Compound, Symmetry, Case, Method, Calculated band-gap energy [eV], measured
RbTaF6, Fm-3m, "uniaxial strain ∥ [001]: +2%, transverse dimensions constant", r²SCAN+D3(BJ)-ATM, 7.26, -
NaLi2SeCl, I4mm, -, RS-DDH, 4.60, -
YScN2, R3m, -, HSE06 hybrid DFT, 0.91, -
delta-AuSn, P63/mmc, "+3% uniaxial strain along [1-100], other dimensions held", HISS, 0.00, "unstrained AuSn (B8_1, P63/mmc): band gap = 0 eV (a metal, no gap)"